DFT results

GGA-PBEsol run on MnFeCo2 (P4mm), +1% uniaxial strain along [100], other dimensions held (remark: doubtful) finished: net magnetization = 0.7 μB/atom
DFT-LDA run on CoIn₂F₄ (I4/mmm, tetragonal) finished: net magnetization = 0.4 μB/atom
GGA-PBE run on Cu₅Mn (P2/m, monoclinic), uniaxial strain ∥ [001]: +2.25%, transverse dimensions constant finished: net magnetization = 0.6 μB/atom
r²SCAN run on LaBi2FeO6 (R3), at 5 GPa finished: net magnetization = 0.5 μB/atom